Calculated properties

Calculations on the scandium zirconium oxide Sc3ZrO (#194) with DFT (r2SCAN) yield a crystallographic density D_x of 4.12 g/cm^3, a cohesive energy (E_coh) of 5.35 eV per atom and a density of states at the Fermi level of 0.801 per eV per atom.
Calculations on the (331) face of Heusler SnMnNi2 (#225) with DFT (r2SCAN) yield a workfunction of 4.24 eV.
With DFT (r2SCAN), we obtain for the (111) face of Nb15SiB16 (#35) a surface energy per unit area of 3.08 J/m2.
With DFT (r2SCAN), we obtain for interstitial Ne in calcium copper phosphide CaCu4P2 (#136) (remark: in a cell of 28 atoms) a binding energy of a single interstitial Ne atom of -3.55 eV and a relaxation volume Ω_rel of an interstitial neon atom of 34.0 Å³.
Calculations on the magnesium zinc oxide Mg4ZnO5 (#12) with r²SCAN+rVV10 yield a net magnetic moment μ of 0.00 μB per atom.
Calculations on cubic perovskite PaRbO3 with hybrid DFT (HSE06) yield a theoretical minimum direct band gap of 5.26 eV.
With r²SCAN+U, we obtain for the (111) face of double perovskite MoNiBa2O6 (#225) (remark: may be polar) a surface energy per unit area of 1.55 J/m2.
Calculations on Pd on Cu's site in Cu2HgSiS4 (Pmn21) with the study of a defect (r²SCAN, along one configuration coordinate) yield a defect luminescence FWHM at 300 K of 0.23 eV and a total Huang-Rhys (HR) factor of the defect centre of 7.0.
Calculations on the cadmium tin oxide CdSn2O5 (#63) with hybrid DFT (HSE06) yield a theoretical minimum direct band gap of 2.32 eV, a theoretical energy gap including spin-orbit interaction of 2.14 eV, a crystallographic density D_x of 6.38 g/cm^3 and an energy above the lowest-energy combination of other phases of 73 meV atom⁻¹.
Calculations on the barium phosphide Ba5P4 (#64) with r²SCAN+rVV10 yield a shear modulus G of 20 GPa and an E of 51 GPa.
With DFT (r2SCAN), we obtain for the lanthanum niobium oxide La5Nb2O12 (#12) a V/N of 15.6 Å3/atom.
With DFT (r2SCAN), we obtain for the manganese aluminum germanide Mn6AlGe (#123) a minimum site-exchange energy of two unlike atoms of 0.24 eV.
With DFT (r2SCAN), we obtain for the (13-1) surface of V5C2 (C2/m) a workfunction of 3.70 eV.
With hybrid DFT (HSE06), we obtain for the strontium lanthanum gallium oxide SrLaGa3O7 (#35) a theoretical minimum direct band gap of 5.02 eV and a theoretical energy gap including spin-orbit interaction of 5.01 eV.
Calculations on the rubidium copper tantalum telluride Rb2CuTaTe4 (#70) with r²SCAN+rVV10 yield a V/N of 36.1 Å3/atom.
Calculations on CoTi2O5 (cobalt dititanate) (#63) with hybrid DFT (HSE06) yield a highest magnetic moment on any atom of 2.56 μB, a net magnetization of 0.00 T and a min(E_non-FM) − E_FM of -12 meV per magnetic atom.